Compound	Symmetry	Method	Result	experimental value
BaRe2P2	I4/mmm	r2SCAN meta-GGA	volume 20.4 Å³ per atom	-
LiMgPdAl	P4/nmm	r2SCAN meta-GGA	phonon-limited resistivity at 300 K along the best direction in r2SCAN 6.41 μΩ cm	-
ordered ZrSe₁.₅S₀.₅	R-3m	G0W0 from r2SCAN (with r2SCAN's spin-orbit coupling added)	calculated least direct gap by G0W0 with spin-orbit coupling 0.89 eV; calculated excess of the least direct gap over the band gap by G0W0 with spin-orbit coupling 0.00 eV	-
ε-vanadium oxyphosphate	Cc	r2SCAN+rVV10	net moment 0.00 μB per atom	-
Rb₂Li₆Pd	Fm-3m	r2SCAN meta-GGA	energy of formation 0.10 eV per atom	-
Lu₂Mg₂Ru	I4/mmm	r2SCAN meta-GGA	calculated band gap 0.00 eV	-
Cs₂CF₆	Fm-3m	HSE06 hybrid DFT	static permittivity 9.1	-
dihydrogen monoxide	Cmcm	r2SCAN+rVV10	calculated least direct gap 5.27 eV	H2O (ice, P63/mmc): optical gap 7.4 eV (ultraviolet absorption edge)
NiPtBe₂	Fm-3m	r2SCAN meta-GGA	energy of formation -0.65 eV per atom	-
Mo₃Ru₂Rh₄B₆	P1	a learned potential, which relaxed it where DFT didn't	volume, as a learned potential alone relaxes it 10.81 Å³ per atom; formation energy, as a learned potential alone relaxes it -0.316 eV per atom; energy above rivals, as a learned potential alone relaxes it 63 meV per atom	-
Sr₃Pt	Cmcm	r2SCAN meta-GGA	mean absorption of a small sphere in water from 700 to 1350 nm 8.3 μm² per μm³; mean absorption of a small sphere in water from 400 to 700 nm 43.7 μm² per μm³	-
Ag₅VS₄Cl₂	Amm2	r2SCAN+rVV10	density-of-states mass of the electrons 0.76 mₑ; electron mass in the lightest direction 0.25 mₑ; electron mass in the heaviest direction 2.95 mₑ; electrons' distance to the next band at their edge 0.62 eV; density-of-states mass of the holes 1.38 mₑ; hole mass in the lightest direction 0.30 mₑ	-
Mg₃GeN	Pm-3m	linear response in r2SCAN	electron-phonon coupling λ in r2SCAN 0.58	-
AlWO₄	Immm	r2SCAN meta-GGA	energy of formation -2.70 eV per atom	-
V₄MoO₁₃	P1	r2SCAN meta-GGA	volume 12.9 Å³ per atom	-
CaCuZnP2	P3m1	r2SCAN+rVV10	width of the clear window above the lowest plasmon 0.34 eV; width of the hyperbolic range of photon energy 0.00 eV; chroma C* 20; lightness L* 53; redness a* -17; yellowness b* -9	-
Be₇NbO₉F	P2	r2SCAN meta-GGA	density 3.65 g/cm³; cohesive energy 6.28 eV/atom	-
SrBeSbH	P3m1	DD-r2SCANH with spin-orbit coupling	calculated band gap 2.02 eV	-
LiCa₄N₂F₃	C2/m	r2SCAN meta-GGA	density 2.83 g/cm³; energy above competing phases 17 meV/atom; cohesive energy 4.64 eV/atom	-
niobium oxydichloride	Fddd	HSE06 hybrid DFT	calculated band gap 1.83 eV	-
BaCo₂Ge₂O₇	Cmcm	r2SCAN meta-GGA	energy of formation -1.87 eV per atom	-
Rb₂W₄O₁₃	P6	r2SCAN meta-GGA	energy of formation -2.37 eV per atom	-
KNa₂TaS₄	P-42₁c	the Bethe-Salpeter equation (on r2SCAN's bands)	binding energy of the lowest singlet exciton by the Bethe-Salpeter equation 0.912 eV; height of the first bright exciton above the lowest singlet 255 meV; separation of the lowest singlet from the first that isn't dark 158 meV; total oscillator strength of the first bright exciton 0.66 per nm³; best-polarised oscillator strength of the first bright exciton 2.0 per nm³; height of the lowest singlet exciton above the lowest triplet 140.1 meV	-
Mo5SiP2	I4/mcm	r2SCAN meta-GGA	spin polarisation of the current, negative for the minority spin 0.0 %; lowest plasma frequency of any direction 3.44 eV; highest plasma frequency of any direction 4.60 eV; resistivity times mean free path 10.6 10⁻¹⁶ Ω m²; resistivity times mean free path, along the best axis 8.2 10⁻¹⁶ Ω m²; resistivity times mean free path, along the worst axis 12.4 10⁻¹⁶ Ω m²	-